Within r²SCAN+rVV10, the rhombohedral KLaS<sub>2</sub>(10-14)/hexagonal MoSe<sub>2</sub>(0001) interface, fit 2 is found to have a work of separation of 0.351 J m⁻², a minimum atom–atom distance between film and substrate of 3.41 angstrom and an interfacial dipole energy of -0.215 eV.

Experiment gives Co on SiO2 a work of adhesion of 0.901 J/m² (1803 K, liquid metal, in Ar, sessile drop). Co(0001) on quartz-structured SiO<sub>2</sub>(0001) was studied in r²SCAN+rVV10 (remark: this method failed a lab check: a work of adhesion's change between two substrates), where its work of separation equals 0.320 J m⁻², its interfacial work of adhesion (bounded above by 2γ of the metal) equals 0.322 J m⁻² and its contact angle θ equals 151 deg.

Na(110) on Ga-ended Ti2GaC(0001) (211 MAX structure) was studied in r²SCAN+rVV10, where its work of separation equals 1.22 J m⁻², its interfacial work of adhesion (bounded above by 2γ of the metal) equals 0.526 J m⁻², its contact angle θ equals 0 deg and its interfacial separation equals 2.15 angstrom.

Within r²SCAN+rVV10, the cubic Ag(111)/orthorhombic GeS(001) interface, fit 3 (remark: this method failed a lab check: work of separation) is found to have a work of separation of 0.627 J m⁻².

Within r²SCAN+rVV10, the monoclinic Ba<sub>2</sub>TiO<sub>4</sub>(10-1)/cubic NbRuSb(110) interface is found to have a work of separation of 1.57 J m⁻², a minimum atom–atom distance between film and substrate of 1.95 angstrom and an interfacial dipole energy of -2.26 eV.

Within r²SCAN+rVV10, the cubic K<sub>2</sub>PdCl<sub>6</sub>(111)/hexagonal BeO(10-10) interface is found to have a work of separation of 0.338 J m⁻², a minimum atom–atom distance between film and substrate of 2.45 angstrom and an interfacial dipole energy of -0.353 eV.

Within r²SCAN+rVV10, the cubic Ag(111)/cubic TmAu(110) interface, fit 3 is found to have a work of separation of 2.18 J m⁻², a minimum atom–atom distance between film and substrate of 2.76 angstrom and a work function difference (Ag minus TmAu) of 0.895 eV.

Within r²SCAN+rVV10, the hexagonal Ti<sub>3</sub>Al(0001)/trigonal BaMg<sub>2</sub>P<sub>2</sub>(0001) interface (remark: this method failed a lab check: work of separation) is found to have a work of separation of 1.69 J m⁻².

Within r²SCAN+rVV10, the tetragonal Nb<sub>3</sub>B<sub>2</sub>(100)/trigonal TiTe<sub>2</sub>(0001) interface is found to have a work of separation of 1.73 J m⁻², a minimum atom–atom distance between film and substrate of 2.56 angstrom and a work function difference (Nb<sub>3</sub>B<sub>2</sub> minus TiTe<sub>2</sub>) of -1.01 eV.

Fm-3m RbCl(100) on R-3c GaF3(10-14) was studied in r²SCAN+rVV10, where its work of separation equals 0.544 J m⁻², its minimum atom–atom distance between film and substrate equals 2.33 angstrom and its interfacial dipole energy equals -3.82 eV.

the rhombohedral Bi<sub>2</sub>GeTe<sub>4</sub>(0001)/orthorhombic MoO<sub>3</sub>(100) interface was studied in r²SCAN+rVV10, where its work of separation equals 0.245 J m⁻², its minimum atom–atom distance between film and substrate equals 3.27 angstrom and its interfacial dipole energy equals -1.24 eV.

Within r²SCAN+rVV10, Pnma GdAlO3(100) on Fm-3m HfO2(110) is found to have a work of separation of 2.32 J m⁻², a minimum atom–atom distance between film and substrate of 2.14 angstrom and an interfacial dipole energy of -0.681 eV.